Calculated properties

gas-phase formation of HfClI3 and BCl2I from HfI4 and BCl3 via ligand exchange / transition-state theory with Eckart tunneling on r²SCAN-D4//ωB97X-D3(BJ) (remark: not checked against measurements) / log10 of the high-pressure-limit rate constant (cm³ molecule⁻¹ s⁻¹) at 100 °C -19.1 / log10 of the high-pressure-limit rate constant (cm³ molecule⁻¹ s⁻¹) at 200 °C -18.1 / log10 of the high-pressure-limit rate constant (cm³ molecule⁻¹ s⁻¹) at 300 °C -17.4 / log10 of the high-pressure-limit rate constant (cm³ molecule⁻¹ s⁻¹) at 400 °C -16.9
bimolecular gas-phase abstraction step GeH3 + TaF5 → GeH3F + TaF4 / transition-state theory with Eckart tunneling on r²SCAN-D4//ωB97X-D3(BJ) (remark: not checked against measurements; strong spin-orbit coupling is left out) / log10 of the high-pressure-limit rate constant (cm³ molecule⁻¹ s⁻¹) at 100 °C -19.1 / log10 of the high-pressure-limit rate constant (cm³ molecule⁻¹ s⁻¹) at 200 °C -17.8 / log10 of the high-pressure-limit rate constant (cm³ molecule⁻¹ s⁻¹) at 300 °C -17.0 / log10 of the high-pressure-limit rate constant (cm³ molecule⁻¹ s⁻¹) at 400 °C -16.4